DFT results

r²SCAN run on Ni at the bcc Mo Σ13 (510)[001] symmetric tilt boundary, replacing the most tightly squeezed molybdenum atom, one solute atom for every 0.76 nm² (remark: this method missed its lab check) finished: segregation energy from a substitutional site in bulk Mo (negative if bound) = -0.57 eV